PBE0-D3(BJ) on r²SCAN+rVV10 geometries run on GeSe in non-crystalline form, reaction Ge-Ge + CH3OH → Ge-OCH3 + H-Ge of one molecule with one Ge-Ge bond, average of 3 typical bonds (remark: the same calculation in r2SCAN+rVV10 missed its lab check on reaction energies; a learned potential made the glass; many such bonds gave no path; at some sites the attacked bond doesn't fully break; at some sites it includes a lasting rearrangement of the glass) finished: reaction energy (from the free gas and the empty glass, negative if favourable) = 1.24 eV
HSE06 on r²SCAN geometries run on amorphous In-Ga-Zn oxide (In:Ga:Zn = 2:1:3), Zn atom (bonded to 4 O; 3.23 Å from the defect) at interstitial H (charge +1; as a hydroxyl; nearest metals In at 2.5 Å, In at 2.7 Å, In at 2.8 Å, Zn at 2.9 Å and Zn at 3.1 Å) (remark: such values missed their lab check; a learned potential made the glass) finished: quadrupole coupling C_Q of ⁶⁷Zn = 27.0 MHz
DD-PBE0 on HSE06 geometries run on HfZrO4 in Pc, La on Zr's site next to W on Hf's site, polar orthorhombic phase, Hf and Zr in alternate (001) planes, charge 0, spin 1/2, about C1 symmetry, nucleus: La with 8 O at 2.29 to 2.89 Å, part of the defect, 3.74 Å from the atom with the most spin (remark: hardly checked against measurements for such a metal; the isotropic part lacks core polarization) finished: isotropic ¹³⁹La hyperfine coupling a = -0.51 MHz, axial ¹³⁹La hyperfine coupling b (A∥ = a + 2b) = 0.49 MHz
r²SCAN ΔSCF on HSE06 geometries run on a-Al2O3-coated a-In3GaZn2O8, O atom (bonded to 2 Al at 1.72 to 1.93 Å and 1 In at 2.11 Å; 2.4 Å from the defect's centre; 0.9 Å into the amorphous Al2O3 from the interface) at an O vacancy (charge +2; 0.1 Å into the amorphous In3GaZn2O8 from the interface) in a stack (remark: atoms' shifts narrowly missed their lab check; one small model of the interface; includes a wider rearrangement of the stack; atoms move off their sites) finished: core-level O 1s binding-energy shift (relative to the mean line inside the amorphous Al2O3 without the defect) = -0.13 eV
HSE06 run on ordinary Si-Si bond close to the interface of SiO2 with Si0.5Ge0.5(001) coherently strained to Si, at a depth of 1.6 Å in the Si0.5Ge0.5 from interface 1 (remark: one site in one model; shallow levels aren't counted) finished: stable charge across the gap of Si0.5Ge0.5 = 0.00 e
DD-PBE0 run on oxygen vacancy in 1:1:1 amorphous In-Ga-Sn oxide (In:Ga:Sn cation ratio), EF at the CBM, referenced to ½O2 (remark: a learned potential made the glass; not checked against measurements; some of its traps are shallow in r2SCAN, and may ionise in a larger cell) finished: standard deviation over sites of the formation energy (charge 0) = 0.60 eV
r²SCAN ΔSCF on r²SCAN+rVV10 geometries run on amorphous Al2O3 with a surface OH density of 7.2 nm⁻², C atom (in a molecule with no bond to the surface; bonded to 2 H and 2 C) of intact adsorbed (2,4-dimethylpentadienyl)(ethylcyclopentadienyl)ruthenium, adsorbed at a surface density of 0.90 × 10¹⁴ per cm² (remark: not checked against measurements; one small patch, and a learned potential made the glass; the surface is metastable, as it has a lower form) finished: core-level C 1s binding-energy shift (relative to C bonded to 2 H and 2 C in gaseous Ru(EtCp)(dmpd)) = -0.55 eV, initial-state part of the C 1s shift (relative to C bonded to 2 H and 2 C in gaseous Ru(EtCp)(dmpd)) = 0.22 eV, final-state (screening) part of the C 1s shift (relative to C bonded to 2 H and 2 C in gaseous Ru(EtCp)(dmpd)) = -0.77 eV
r2SCAN run on interstitial Cl near the interface of amorphous Al2O3 on amorphous InGa3Zn2O8, 1.3 Å into the amorphous InGa3Zn2O8 from interface 2, bonded to 1 Ga + 1 In + 1 Zn at charge +1, bonded to 1 Ga + 1 Zn at charge -1, Fermi level at the VBM of amorphous InGa3Zn2O8, against Cl2 molecules (remark: one site in one model; includes a wider rearrangement of the stack; the defect moves or rebonds away from this site; not converged with the cell's size; not checked against measurements) finished: formation energy (charge +1) = 0.02 eV
r²SCAN-D4/SMD//B3LYP-D4 run on Si–Ge bond cleavage in SiH(OH)2-GeH3 (a cluster model of SiGe) by NH2O⁻ in aqueous solution, 3 additional explicit H₂O, etchant at 1 mol L⁻¹, associative reaction path (remark: this method missed its lab check; ωB97M-V's barriers for Ge and SiGe are far above those from measured etch rates) finished: Gibbs energy barrier at 25 °C (largest rise from the reactants or any minimum reached first) = 40.9 kJ/mol, log10 of the Eyring rate per bond in s⁻¹ (25 °C, 1 mol/L of etchant) = 5.6
ωB97M-V/SMD//B3LYP-D4 run on solution-phase oxidation of the Ge-Ge linkage of GeH(GeH3)(OH)-GeH3 (a molecular cluster representing germanium) by H2O2 together with HCl in water, 3 more explicit waters, c(etchant) = 1 mol/L, etchant preassembled, oxidation in multiple steps (remark: this method missed its lab check; the change with temperature is unreliable; ωB97M-V's barriers for Ge and SiGe are far above those from measured etch rates) finished: Gibbs energy barrier at 80 °C (largest rise from the reactants or any minimum reached first) = 127.0 kJ/mol, log10 of the Eyring rate per bond in s⁻¹ (80 °C, 1 mol/L of preassociated etchant) = -5.9
r2SCAN run on amorphous Ga-Zn mixed oxide with a molar Ga-to-Zn ratio of 5:1, O atom (bonded to 2 Ga and 1 Zn; 3.30 Å from the defect) at an O vacancy holding two H (charge 0; as two H on metals; the missing O was bonded to 3 Ga; nearest metals Ga at 1.7 Å, Ga at 1.9 Å, Ga at 2.1 Å, Zn at 2.9 Å and Ga at 3.0 Å) (remark: not checked against measurements; a learned potential made the glass; with the core hole its sign may differ) finished: initial-state O 1s binding-energy shift (relative to its element's mean in the defect-free film) = -0.18 eV, initial-state O 1s binding-energy shift (relative to the same atom without the defect) = 0.02 eV
ωB97M-V/SMD//B3LYP-D4 run on third transition state in the aqueous cleavage of the Si-O bond of SiF3-OZr(OH)3 (a cluster model of a silicate of Zr) by HF, 3 further explicit waters, etchant at 1 mol/L, associative path; at this point: Si-O forms finished: Si-O Wiberg bond order (bond to the leaving group) = 0.60, intrinsic atomic orbital charge on the central Si = 2.05 e, intrinsic atomic orbital charge on the leaving O = -0.83 e, Si-O Wiberg bond order (forming bond) = 0.06